We ran PBE0-D3(BJ) on gaseous CuBr2 and found that its central-atom-to-ligand Cu-Br distance is 2.177 angstrom, its IAO net atomic charge on the central copper atom is 0.89 e and its QTAIM atomic charge q(Cu) at the central atom is 0.76 e.